Relaxed structures from a DFT study of Al on Sc's site next to a vacancy of Sc in Sc2O3 (Ia-3)

They can include metastable forms and reference structures, such as a clean host or a free molecule. Learned potentials proposed many of the starting structures, and made any amorphous part.

A periodic cell (AlO96Sc62, charge -3), relaxed in r2SCAN:
159
Lattice="0 9.8338 9.8338 -9.8338 -9.8338 0 0 -9.8338 9.8338" pbc="T T T"
O -1.379 -0.917 0.766
O -4.032 -3.576 1.06
O -6.085 -6.005 1.533
Sc -0.423 -0.034 2.397
Sc -7.384 -7.377 2.456
Sc -4.545 -4.862 2.489
O -8.686 -8.746 3.373
O -6.143 -3.838 3.371
O -3.86 -0.893 3.585
O -6.001 -8.323 3.753
O -3.827 -6.52 3.762
O -8.326 -6.076 3.845
O -0.894 -1.336 3.841
O -1.561 1.221 3.823
O -3.587 -3.873 4.041
Sc -4.865 -2.434 4.546
Sc -0.024 2.452 4.532
Sc -7.406 -9.476 4.899
Sc -2.483 -5.259 4.912
Sc -7.376 -4.541 4.903
Sc -2.431 -0.376 4.86
Sc -0.014 -2.427 5.242
Sc -4.912 -7.38 5.273
O -8.298 -10.993 6
O -3.395 -8.668 5.99
O -6.44 -6.076 5.969
O -1.5 -3.757 5.994
O -3.385 1.168 6.005
O -8.783 -8.309 6.073
O -1.046 -6.456 6.11
O -6.007 -3.385 6.084
O -3.838 -1.546 6.143
O -1.074 3.407 6.072
O -8.644 -13.691 6.447
O -6.094 -8.758 6.439
O -8.68 -3.843 6.432
O -3.751 -6.012 6.465
O -1.157 -1.09 6.508
Sc -7.368 -12.29 7.379
Sc -9.48 -9.839 7.377
Sc -4.554 -9.818 7.4
Sc -7.385 -7.366 7.364
Sc -2.446 -7.39 7.39
Sc -5.269 -4.908 7.351
Sc -0.337 -4.918 7.369
Sc -7.38 -2.459 7.377
Sc -2.446 -2.464 7.369
Sc -4.542 -0.013 7.372
Sc -2.46 2.462 7.376
Sc -0.381 4.938 7.381
O -8.65 -15.823 8.319
O -6.085 -10.882 8.311
O -8.671 -5.97 8.308
O -3.746 -3.862 8.324
O -6.08 -1.072 8.322
O -1.165 1.078 8.32
O -1.224 -8.83 8.387
O -5.974 -6.452 8.648
O -1.081 6.472 8.619
O -8.762 -11.352 8.671
O -3.783 -8.329 8.687
O -1.058 -3.412 8.679
O -8.754 -1.532 8.67
O -3.845 1.517 8.677
O -6.442 -13.579 8.76
O -3.354 -10.895 8.818
O -8.317 -8.652 8.761
O -1.514 -6.083 8.763
O -6.425 -3.758 8.757
O -3.393 -1.173 8.792
O -1.532 3.759 8.751
Sc -4.881 -12.284 9.513
Sc -0.024 -7.386 9.493
Sc -4.917 -2.461 9.478
Sc -0.012 2.484 9.477
Sc -7.353 -15.102 9.845
Sc -7.365 -10.176 9.835
Al -2.438 -9.505 9.792
Sc -7.372 -5.268 9.843
Sc -2.46 -4.57 9.83
Sc -7.391 -0.378 9.849
Sc -2.459 0.358 9.837
Sc -2.485 5.302 9.897
Sc -9.833 -12.292 10.186
Sc -4.896 -7.406 10.16
Sc -4.905 2.464 10.213
Sc -0.106 7.407 10.21
O -8.33 -13.582 10.889
O -6.425 -8.65 10.884
O -3.421 -6.086 10.888
O -8.246 -3.755 10.916
O -1.524 -1.171 10.904
O -6.437 1.157 10.905
O -3.37 3.698 10.916
O -8.765 -16.267 10.999
O -5.999 -11.339 10.998
O -1.135 -8.221 10.959
O -8.753 -6.452 10.994
O -3.851 -3.399 11.004
O -5.975 -1.526 11.007
O -1.056 1.51 11.002
O -3.676 -8.873 11.209
O -1.069 5.849 11.185
O -8.678 -10.888 11.338
O -6.079 -5.989 11.348
O -1.178 -3.847 11.355
O -8.647 -1.08 11.378
O -3.746 1.042 11.361
Sc -2.47 -7.404 12.248
Sc -9.484 -14.751 12.289
Sc -7.372 -12.279 12.291
Sc -5.216 -9.857 12.29
Sc -7.365 -7.377 12.29
Sc -9.505 -4.895 12.257
Sc -4.571 -4.924 12.291
Sc -7.397 -2.47 12.292
Sc -2.463 -2.459 12.292
Sc -5.281 -0.004 12.294
Sc -0.352 0.003 12.293
Sc -2.454 2.465 12.305
O -8.666 -8.768 13.233
O -1.183 -5.97 13.213
O -6.077 -3.856 13.245
O -3.752 -1.07 13.236
O -1.162 3.841 13.247
O -8.796 -13.226 13.577
O -5.981 -8.307 13.577
O -3.867 -6.433 13.575
O -8.76 -3.417 13.587
O -1.075 -1.522 13.577
O -6.51 -10.994 13.656
O -8.3 -6.104 13.693
O -3.399 -3.745 13.681
O -6.433 -1.169 13.694
O -1.505 1.157 13.694
Sc -9.827 -7.369 14.405
Sc -4.923 -2.456 14.404
Sc -7.374 -9.487 14.744
Sc -2.461 -5.272 14.743
Sc -7.383 -4.574 14.751
Sc -2.463 -0.349 14.752
Sc -4.905 -7.397 15.105
Sc -0.006 -2.454 15.106
O -8.324 -10.999 15.831
O -6.432 -6.094 15.829
O -1.533 -3.733 15.804
O -8.77 -8.322 15.94
O -5.981 -3.396 15.916
O -3.862 -1.498 15.932
O -6.079 -8.779 16.272
O -3.75 -5.983 16.266
O -1.168 -1.044 16.251
Sc -7.371 -7.382 17.22
Sc -5.264 -4.899 17.214
Sc -2.454 -2.417 17.238
Sc -9.498 -9.847 17.251
O -3.755 -3.78 18.076
O -5.968 -6.436 18.508
O -8.324 -8.673 18.616
